Relaxed structures from a DFT study of Co on Ga's site at the threading screw (c-type) dislocation in GaN (P63mc)

They can include metastable forms and reference structures, such as a clean host or a free molecule. Learned potentials proposed many of the starting structures, and made any amorphous part.

The defect in the dipole's cell (CoGa335N336, charge -2, net moment 2 μB), relaxed in r2SCAN:
672
Lattice="17.5781 -19.2567 2.5678 20.6375 19.2567 -2.5087 0 0 10.3674" pbc="T T T"
N 15.379 13.301 -1.395
N 16.965 10.536 -1.335
N 23.312 10.56 -1.299
N 24.896 13.326 -1.293
N 20.138 10.553 -1.238
N 18.546 13.313 -1.193
N 21.722 13.323 -1.163
N 20.116 16.084 -0.961
N 23.293 16.092 -0.998
Ga 13.749 8.704 -0.91
Ga 26.526 8.714 -0.886
Ga 15.346 11.459 -0.798
Ga 24.933 5.97 -0.657
Ga 16.941 8.707 -0.675
Ga 23.334 8.72 -0.657
Ga 24.928 11.47 -0.731
Ga 15.343 5.953 -0.647
Ga 20.137 8.718 -0.588
Ga 18.536 11.463 -0.617
Ga 21.733 11.468 -0.595
Ga 16.932 14.216 -0.582
Ga 18.54 5.966 -0.493
Ga 21.733 5.978 -0.491
Ga 20.126 14.215 -0.467
Ga 23.321 14.219 -0.514
N 4.252 3.24 -0.26
Ga 16.948 3.215 -0.311
Ga 20.132 3.227 -0.253
Ga 23.299 3.24 -0.303
Ga 18.51 16.964 -0.263
Ga 21.7 16.966 -0.239
N 32.776 3.216 -0.08
Ga 12.197 0.46 0.027
Ga 15.384 0.467 0.004
Ga 18.567 0.471 0.024
Ga 21.736 0.484 0.044
Ga 24.876 0.51 0.039
N 7.496 3.23 0.057
N 9.264 0.386 0.235
Ga 2.629 2.288 0.216
Ga 17.009 -2.284 0.335
Ga 5.827 2.285 0.348
Ga 34.418 2.272 0.317
Ga 23.386 -2.263 0.406
Ga 31.102 2.306 0.446
N 31.2 5.961 0.443
N 28.241 -3.174 0.498
Ga 13.826 -2.286 0.487
N 9.052 5.951 0.506
Ga 26.549 -2.243 0.649
N 29.378 3.216 0.687
N 10.619 8.705 0.702
N 29.648 8.731 0.722
Ga 24.979 -5.018 0.799
N 8.949 -3.149 0.776
N 10.737 3.215 0.812
Ga 32.84 5.008 0.787
N 7.43 -5.929 0.917
Ga 12.243 -5.03 0.907
Ga 10.635 -2.25 0.94
Ga 9.049 2.384 0.874
Ga 7.393 5.032 0.872
N 28.021 5.985 0.916
N 12.219 5.946 0.979
N 13.791 8.698 1.046
Ga 10.648 -7.782 1.133
Ga 26.57 -7.778 1.088
N 31.376 -3.164 1.136
N 26.474 8.739 1.07
Ga 28.152 -4.99 1.195
Ga 8.985 7.782 1.154
N 15.391 11.44 1.155
N 24.897 11.499 1.224
N 5.815 -3.167 1.312
Ga 29.659 5.009 1.278
N 15.368 5.922 1.31
N 24.885 5.962 1.3
N 16.962 8.688 1.279
N 23.308 8.724 1.297
N 18.553 11.464 1.336
Ga 9.063 -4.993 1.36
N 13.797 3.138 1.448
N 26.412 3.189 1.413
Ga 10.581 5.025 1.395
N 20.135 8.708 1.366
N 21.724 11.481 1.359
N 16.978 14.224 1.372
N 23.31 14.252 1.441
Ga 7.478 -7.783 1.494
Ga 29.74 -7.782 1.451
N 34.519 -3.17 1.5
Ga 29.73 -2.186 1.536
N 18.546 5.935 1.462
N 21.72 5.951 1.464
Ga 12.162 7.79 1.543
Ga 28.105 7.795 1.537
N 20.14 14.236 1.486
N 16.965 3.167 1.647
Ga 31.325 -5.023 1.679
N 7.163 -0.375 1.661
N 20.139 3.181 1.704
N 23.301 3.186 1.655
Ga 13.755 10.542 1.651
Ga 26.521 10.561 1.716
N 18.553 16.994 1.69
N 21.717 17.001 1.716
Ga 5.877 -5.037 1.781
N 1.024 -0.409 1.835
N 4.165 -0.392 1.798
N 32.872 -0.373 1.818
N 28.215 0.334 1.773
Ga 26.518 5.057 1.842
Ga 15.345 7.786 1.848
Ga 15.368 13.262 1.836
Ga 7.397 -2.258 1.887
N 36.066 -0.409 1.887
Ga 28.068 2.295 1.85
Ga 13.75 5.029 1.878
Ga 24.928 7.808 1.859
Ga 16.95 10.53 1.896
Ga 23.333 10.558 1.931
Ga 24.928 13.315 1.935
N 12.25 0.29 1.983
N 15.411 0.395 1.96
N 18.585 0.419 1.981
N 21.769 0.427 2.003
N 24.97 0.42 2.008
Ga 18.544 7.793 2.008
Ga 21.738 7.805 2.015
Ga 20.14 10.548 1.992
Ga 18.541 13.29 2.035
Ga 32.896 -2.278 2.124
N 29.527 -0.28 2.087
Ga 12.229 2.218 2.062
Ga 16.948 5.043 2.112
Ga 23.335 5.06 2.111
Ga 21.733 13.302 2.066
N 18.613 -16.022 2.23
Ga 4.248 -2.282 2.181
N 2.624 2.351 2.173
Ga 20.144 5.053 2.183
Ga 23.321 16.056 2.229
N 15.392 -16.027 2.263
N 17.016 -2.336 2.29
N 20.208 -2.325 2.28
Ga 8.805 0.339 2.308
Ga 15.379 2.288 2.331
Ga 24.921 2.323 2.343
N 34.453 2.35 2.274
N 5.807 2.378 2.297
Ga 20.125 16.045 2.266
N 13.837 -2.361 2.439
N 23.412 -2.321 2.368
Ga 18.56 2.301 2.418
Ga 21.744 2.311 2.429
N 17.002 -13.288 2.478
N 20.215 -13.284 2.499
N 18.614 -5.07 2.493
N 21.813 -5.061 2.547
N 31.226 2.462 2.497
N 13.783 -13.291 2.613
N 18.611 -10.548 2.597
N 17.012 -7.812 2.627
N 20.215 -7.805 2.62
N 15.42 -5.08 2.587
N 26.642 -2.343 2.629
Ga 2.598 0.461 2.575
Ga 5.716 0.471 2.579
Ga 34.467 0.454 2.638
Ga 37.647 0.456 2.638
Ga 31.347 0.591 2.592
N 23.427 -13.289 2.689
N 15.403 -10.553 2.667
N 21.817 -10.545 2.683
Ga 17.007 -0.453 2.714
Ga 20.187 -0.443 2.726
N 32.848 5.104 2.739
Ga 17.002 -16.97 2.77
N 13.812 -7.817 2.788
N 23.415 -7.8 2.763
N 25.01 -5.051 2.756
Ga 13.846 -0.461 2.761
Ga 23.38 -0.427 2.764
Ga 26.594 -0.42 2.803
N 8.964 2.267 2.829
N 7.423 5.059 2.826
N 12.195 -10.54 2.891
N 25.017 -10.55 2.92
N 12.233 -5.092 2.859
N 10.681 -2.423 2.9
Ga 18.602 -14.222 3.04
N 26.603 -7.798 3.045
Ga 18.62 -3.2 2.991
Ga 21.809 -3.185 3.034
Ga 4.202 3.212 2.966
Ga 15.403 -14.23 3.086
Ga 21.792 -14.22 3.139
N 10.608 -7.773 3.091
Ga 15.445 -3.212 3.073
Ga 10.716 -0.538 3.11
Ga 32.865 3.21 3.123
N 9.032 7.767 3.112
Ga 17.012 -11.475 3.22
Ga 20.201 -11.466 3.232
Ga 17.029 -5.963 3.206
Ga 20.212 -5.95 3.19
N 28.203 -5.062 3.154
Ga 25.006 -3.162 3.217
N 29.622 5.078 3.23
Ga 15.428 -8.726 3.333
Ga 18.614 -8.714 3.253
Ga 21.799 -8.705 3.326
Ga 23.395 -5.938 3.324
N 9.011 -4.994 3.321
Ga 7.377 3.178 3.269
Ga 13.818 -11.481 3.361
Ga 23.385 -11.466 3.402
N 29.785 -7.798 3.408
Ga 13.853 -5.98 3.382
Ga 12.303 -3.245 3.366
N 10.627 4.971 3.358
Ga 24.977 -8.707 3.544
N 7.431 -7.755 3.452
N 29.929 -2.481 3.48
N 12.204 7.753 3.502
N 28.063 7.802 3.497
Ga 12.235 -8.717 3.558
Ga 26.561 -5.945 3.617
N 31.417 -5.09 3.628
N 13.79 10.528 3.607
Ga 10.638 -11.487 3.656
Ga 10.655 -5.943 3.723
N 5.846 -4.982 3.74
Ga 28.193 -3.222 3.722
Ga 8.979 5.927 3.729
Ga 31.281 5.946 3.661
N 26.486 10.565 3.672
N 7.431 -2.174 3.846
N 27.948 2.248 3.801
Ga 29.647 3.23 3.787
N 13.795 4.986 3.836
N 26.462 5.041 3.8
N 15.376 7.764 3.804
N 24.894 7.801 3.814
N 16.966 10.533 3.849
N 15.381 13.297 3.789
Ga 9.061 -8.708 3.893
Ga 28.151 -8.709 3.875
Ga 10.573 8.704 3.929
N 20.14 10.55 3.946
N 23.313 10.561 3.886
N 24.896 13.327 3.891
Ga 29.748 -5.959 4.036
Ga 9.079 -3.172 3.98
N 12.243 2.177 4.007
Ga 10.566 3.139 4.006
N 18.552 7.779 3.962
N 21.724 7.795 3.968
Ga 29.702 8.71 3.952
N 18.55 13.308 3.99
N 21.723 13.322 4.02
Ga 7.478 -5.938 4.144
N 32.992 -2.268 4.071
N 4.258 -2.234 4.137
Ga 29.743 -0.675 4.125
N 16.965 5.013 4.066
N 20.139 5.028 4.137
N 23.305 5.041 4.065
Ga 12.154 5.934 4.206
Ga 28.117 5.966 4.163
N 20.12 16.081 4.222
N 23.295 16.091 4.185
N 15.383 2.248 4.285
N 24.881 2.291 4.292
Ga 13.75 8.703 4.274
Ga 26.526 8.72 4.3
Ga 31.391 -3.295 4.385
N 18.558 2.266 4.372
N 21.728 2.278 4.383
Ga 15.346 11.456 4.386
Ga 5.896 -3.181 4.537
N 31.345 0.441 4.547
N 2.651 0.501 4.528
N 5.854 0.534 4.512
Ga 15.345 5.952 4.537
Ga 24.935 5.978 4.532
Ga 16.942 8.705 4.509
Ga 23.335 8.722 4.528
Ga 24.928 11.471 4.453
N 34.512 0.489 4.59
N 37.683 0.493 4.592
Ga 26.545 3.244 4.627
Ga 20.138 8.716 4.597
Ga 18.538 11.459 4.567
Ga 21.733 11.468 4.589
Ga 16.936 14.208 4.602
N 17.012 -16.915 4.726
Ga 34.521 -3.223 4.725
N 13.779 -0.508 4.717
N 16.98 -0.489 4.669
N 20.163 -0.48 4.68
N 23.326 -0.474 4.717
Ga 13.743 3.201 4.671
Ga 18.544 5.964 4.691
Ga 21.739 5.976 4.694
Ga 20.127 14.213 4.717
Ga 23.322 14.219 4.67
N 26.436 -0.462 4.759
N 18.604 -3.224 4.946
Ga 7.508 -0.407 4.9
N 4.257 3.241 4.923
Ga 16.955 3.214 4.874
Ga 20.148 3.226 4.932
Ga 23.336 3.244 4.884
Ga 18.513 16.959 4.921
Ga 21.702 16.965 4.946
N 15.409 -14.173 5.042
N 18.609 -14.172 4.994
N 15.397 -3.231 5.03
N 21.811 -3.218 4.991
Ga 4.258 -0.451 5.031
Ga 32.897 -0.49 5.032
Ga 28.048 0.576 4.975
N 21.804 -14.166 5.093
N 20.217 -5.96 5.145
Ga 1.056 -0.46 5.064
Ga 36.085 -0.468 5.115
N 10.468 -0.406 5.09
N 32.876 3.24 5.066
N 17.011 -11.439 5.174
N 20.213 -11.436 5.186
N 18.615 -8.701 5.207
N 17.01 -5.965 5.161
N 25.026 -3.206 5.177
Ga 12.199 0.46 5.211
Ga 15.387 0.467 5.188
Ga 18.574 0.472 5.208
Ga 21.751 0.486 5.229
Ga 24.904 0.523 5.221
N 7.499 3.23 5.241
N 13.809 -11.434 5.316
N 15.409 -8.701 5.287
N 21.819 -8.701 5.28
N 13.8 -5.961 5.338
N 23.425 -5.958 5.281
N 12.17 -3.206 5.33
N 23.413 -11.448 5.357
N 9.265 0.387 5.42
Ga 2.636 2.288 5.4
Ga 15.411 -16.057 5.485
Ga 18.599 -16.05 5.456
N 12.202 -8.697 5.515
N 25.018 -8.716 5.501
Ga 17.012 -2.283 5.518
Ga 20.203 -2.275 5.508
Ga 5.83 2.285 5.532
Ga 34.472 2.276 5.506
N 10.608 -11.448 5.612
N 26.621 -5.957 5.576
Ga 23.394 -2.253 5.595
N 31.244 5.977 5.613
Ga 17.007 -13.304 5.707
Ga 20.193 -13.295 5.728
N 10.593 -5.935 5.683
Ga 18.615 -5.033 5.722
N 28.246 -3.175 5.678
Ga 13.828 -2.285 5.671
Ga 31.313 2.25 5.7
N 29.666 3.233 5.688
N 9.053 5.952 5.689
Ga 13.823 -13.303 5.84
Ga 18.607 -10.545 5.827
N 28.198 -8.727 5.833
Ga 20.207 -7.784 5.849
Ga 15.429 -5.04 5.817
Ga 21.805 -5.022 5.776
Ga 26.579 -2.201 5.83
Ga 23.377 -13.301 5.914
Ga 15.421 -10.55 5.897
Ga 21.794 -10.54 5.911
N 9.02 -8.697 5.85
Ga 17.02 -7.792 5.857
N 10.62 8.706 5.886
N 29.656 8.727 5.908
Ga 13.833 -7.795 6.018
Ga 23.394 -7.778 5.991
N 29.791 -5.954 5.994
Ga 24.988 -5.001 5.983
N 8.95 -3.148 5.959
N 10.739 3.215 5.997
Ga 32.871 5.01 5.971
Ga 12.235 -10.549 6.117
Ga 24.979 -10.55 6.148
N 7.43 -5.927 6.101
Ga 12.245 -5.028 6.091
Ga 10.636 -2.249 6.123
Ga 9.051 2.384 6.058
Ga 7.394 5.032 6.056
N 28.069 5.953 6.11
N 12.221 5.946 6.163
N 13.791 8.698 6.23
Ga 10.649 -7.778 6.317
Ga 26.569 -7.775 6.272
N 31.384 -3.174 6.316
Ga 8.986 7.782 6.337
N 26.487 8.726 6.254
N 15.392 11.44 6.339
Ga 28.152 -4.988 6.381
N 24.901 11.494 6.408
Ga 9.063 -4.991 6.544
N 5.815 -3.167 6.496
Ga 29.735 4.97 6.485
N 15.37 5.921 6.494
N 24.912 5.944 6.486
N 16.964 8.687 6.463
N 23.317 8.716 6.482
N 18.554 11.463 6.521
N 21.727 11.478 6.543
Ga 29.739 -7.783 6.635
N 13.8 3.138 6.632
N 26.561 3.142 6.584
Ga 10.582 5.026 6.579
N 18.551 5.933 6.646
N 21.732 5.945 6.649
N 20.139 8.705 6.55
N 16.978 14.224 6.557
N 23.31 14.251 6.625
Ga 7.479 -7.778 6.679
N 34.529 -3.184 6.682
Ga 29.736 -2.194 6.71
Ga 12.163 7.79 6.727
Ga 28.12 7.774 6.728
N 20.14 14.236 6.671
N 7.165 -0.375 6.845
N 16.972 3.167 6.831
N 23.349 3.179 6.837
Ga 13.755 10.542 6.834
Ga 31.327 -5.028 6.864
N 28.294 0.417 6.929
N 20.156 3.179 6.887
Ga 26.525 10.552 6.9
N 18.548 16.995 6.875
N 21.715 17.002 6.9
Ga 5.877 -5.036 6.965
N 1.028 -0.411 7.019
N 4.167 -0.392 6.981
N 32.895 -0.412 6.996
Ga 26.554 5.023 7.023
Ga 15.346 7.785 7.032
Ga 24.94 7.795 7.043
Ga 15.368 13.262 7.02
Ga 7.397 -2.257 7.071
N 36.075 -0.416 7.072
N 15.414 0.396 7.144
Ga 13.751 5.029 7.061
Ga 16.951 10.529 7.079
Ga 23.337 10.553 7.115
Ga 24.929 13.312 7.118
N 29.547 -0.29 7.249
N 12.252 0.29 7.166
N 18.591 0.419 7.164
N 21.78 0.426 7.185
N 24.988 0.413 7.18
Ga 12.231 2.219 7.246
Ga 28.283 2.367 7.222
Ga 18.546 7.791 7.192
Ga 21.743 7.801 7.198
Ga 20.141 10.546 7.176
Ga 18.541 13.29 7.22
Ga 21.733 13.301 7.249
Ga 32.907 -2.299 7.309
Ga 16.951 5.043 7.295
Ga 23.351 5.053 7.297
N 15.428 -16.021 7.439
N 18.626 -16.02 7.411
Ga 4.248 -2.282 7.365
N 2.629 2.351 7.357
Ga 20.151 5.051 7.367
Ga 23.319 16.056 7.412
N 17.019 -2.335 7.473
N 20.212 -2.323 7.464
Ga 8.806 0.34 7.492
Ga 15.383 2.289 7.514
Ga 24.994 2.314 7.517
N 34.488 2.343 7.461
N 5.809 2.378 7.481
Ga 20.122 16.046 7.45
N 13.838 -2.361 7.623
N 23.419 -2.316 7.553
Ga 18.57 2.302 7.6
Ga 21.77 2.311 7.61
N 31.363 2.358 7.597
N 17.013 -13.284 7.661
N 20.22 -13.281 7.682
N 18.617 -5.068 7.676
N 21.816 -5.058 7.731
N 13.806 -13.282 7.796
N 18.614 -10.545 7.781
N 17.014 -7.81 7.811
N 20.216 -7.803 7.803
N 15.421 -5.078 7.77
N 26.664 -2.304 7.802
Ga 34.468 0.449 7.814
Ga 2.599 0.461 7.759
Ga 5.717 0.471 7.763
Ga 31.363 0.542 7.796
Ga 37.65 0.455 7.822
N 23.429 -13.287 7.872
N 15.409 -10.548 7.851
N 21.82 -10.542 7.866
N 23.417 -7.795 7.946
N 25.016 -5.038 7.938
Ga 13.848 -0.46 7.944
Ga 17.01 -0.452 7.897
Ga 20.194 -0.441 7.909
N 32.858 5.081 7.929
Ga 17.022 -16.971 7.954
N 13.815 -7.814 7.971
N 12.233 -5.091 8.043
Ga 23.394 -0.421 7.95
Ga 26.633 -0.355 7.989
N 8.965 2.268 8.013
N 7.424 5.059 8.01
N 12.204 -10.533 8.073
N 25.018 -10.548 8.104
N 10.681 -2.423 8.083
Ga 18.609 -14.221 8.223
N 26.603 -7.795 8.228
Ga 18.622 -3.198 8.174
Ga 21.815 -3.182 8.218
Ga 4.204 3.212 8.15
Ga 15.418 -14.228 8.271
Ga 21.795 -14.219 8.323
N 10.609 -7.773 8.275
N 28.2 -5.057 8.34
Ga 15.447 -3.211 8.257
Ga 10.717 -0.538 8.294
Ga 32.859 3.185 8.318
N 9.032 7.767 8.296
Ga 17.016 -11.472 8.403
Ga 20.204 -11.464 8.416
Ga 18.616 -8.712 8.437
Ga 17.031 -5.961 8.39
Ga 20.214 -5.948 8.374
Ga 25.026 -3.141 8.394
N 29.638 5.062 8.413
Ga 13.826 -11.476 8.545
Ga 15.431 -8.723 8.516
Ga 21.801 -8.702 8.509
Ga 23.401 -5.931 8.506
N 9.011 -4.994 8.505
Ga 7.378 3.178 8.453
N 10.627 4.971 8.542
Ga 23.386 -11.465 8.586
N 7.433 -7.757 8.636
N 29.785 -7.797 8.592
Ga 13.855 -5.978 8.566
Ga 12.303 -3.244 8.55
Ga 12.238 -8.713 8.743
Ga 24.977 -8.706 8.728
N 29.931 -2.494 8.65
N 12.204 7.753 8.685
N 28.056 7.79 8.682
Ga 10.651 -11.487 8.845
Ga 26.561 -5.941 8.801
N 31.418 -5.091 8.813
Ga 31.268 5.912 8.843
N 13.79 10.529 8.791
Ga 10.655 -5.943 8.907
N 5.846 -4.983 8.924
Ga 28.191 -3.212 8.902
Ga 8.979 5.927 8.913
N 26.485 10.562 8.856
N 7.43 -2.174 9.03
N 13.794 4.987 9.019
N 26.448 5.009 8.979
N 15.375 7.765 8.987
N 24.892 7.795 8.997
Ga 9.063 -8.711 9.078
Ga 28.15 -8.707 9.059
Co 29.39 3.207 9.066
N 18.55 7.781 9.145
Ga 10.573 8.704 9.113
Ga 29.699 8.696 9.13
Ga 29.747 -5.957 9.219
Ga 9.079 -3.172 9.164
N 27.743 2.038 9.159
N 12.241 2.177 9.19
Ga 10.565 3.138 9.189
N 16.963 5.014 9.25
N 23.295 5.039 9.25
N 21.721 7.796 9.151
Ga 7.478 -5.94 9.328
N 32.986 -2.268 9.26
N 4.256 -2.234 9.321
Ga 29.712 -0.692 9.291
N 20.133 5.03 9.32
Ga 28.126 5.926 9.319
Ga 12.153 5.935 9.39
N 15.378 2.247 9.467
N 24.806 2.264 9.464
Ga 31.386 -3.295 9.569
N 18.547 2.265 9.554
N 21.7 2.273 9.562
Ga 5.895 -3.181 9.72
N 2.646 0.501 9.712
N 5.851 0.534 9.696
N 31.288 0.417 9.763
N 34.487 0.488 9.772
N 37.672 0.493 9.777
Ga 26.461 3.215 9.832
N 17.026 -16.916 9.911
Ga 34.516 -3.22 9.911
N 13.776 -0.509 9.901
N 16.975 -0.49 9.852
N 20.152 -0.483 9.862
N 23.3 -0.485 9.902
Ga 13.741 3.201 9.854
N 26.352 -0.553 9.957
N 18.6 -3.226 10.129
Ga 7.506 -0.408 10.083
N 15.416 -14.176 10.227
N 18.612 -14.173 10.178
N 15.395 -3.232 10.213
N 21.803 -3.224 10.174
Ga 1.049 -0.458 10.247
Ga 4.255 -0.451 10.215
Ga 32.871 -0.48 10.218
Ga 27.969 0.438 10.196
N 21.806 -14.166 10.277
N 17.009 -5.966 10.344
N 20.214 -5.963 10.328
Ga 36.069 -0.464 10.295
N 10.466 -0.407 10.274
N 17.012 -11.439 10.358
N 20.213 -11.437 10.369
N 18.614 -8.702 10.39
N 25.006 -3.236 10.356
N 13.81 -11.439 10.5
N 23.414 -11.449 10.54
N 15.409 -8.703 10.471
N 21.817 -8.704 10.463
N 13.799 -5.962 10.522
N 23.418 -5.968 10.463
N 12.169 -3.208 10.514
Ga 18.605 -16.05 10.641
Ga 15.422 -16.06 10.672
N 12.202 -8.7 10.7
N 25.018 -8.718 10.685
Ga 20.198 -2.277 10.691
N 10.613 -11.462 10.802
N 26.62 -5.96 10.761
Ga 17.009 -13.304 10.891
Ga 20.194 -13.296 10.911
N 10.592 -5.937 10.867
Ga 18.613 -5.034 10.906
Ga 13.822 -13.311 11.021
Ga 18.607 -10.545 11.011
N 9.019 -8.705 11.035
N 28.199 -8.727 11.017
Ga 17.019 -7.793 11.041
Ga 20.206 -7.786 11.033
Ga 15.427 -5.041 11.001
Ga 21.801 -5.026 10.959
Ga 23.377 -13.301 11.098
Ga 15.421 -10.552 11.08
Ga 21.794 -10.542 11.095
Ga 13.832 -7.797 11.202
Ga 23.391 -7.784 11.175
N 29.791 -5.954 11.177
Ga 12.233 -10.556 11.3
Ga 24.98 -10.551 11.331
